First-principles data

Compound  Symmetry  Theory  Formation energy from the elements [eV/atom]
HfSSe  P-3m1  LDA  -1.52
KNaLi2Se2  P4mm  r2SCAN+D3(BJ)  -1.40
AsGa2Al2N5  R3m  PBEsol  -0.54
Ta3WCo2  Fmm2  HSE06  0.02
Hg6S2TeSe3  P1  PET-MAD-S 1.6 (machine-learned potential)  -0.23
PbReF6 (lead rhenium fluoride)  R-3  HSE06  -2.36
Ba-Pt-Al compound BaPtAl3  I4mm  r2SCAN  -0.66
MnPtBr6  R-3  r2SCAN+rVV10  -0.84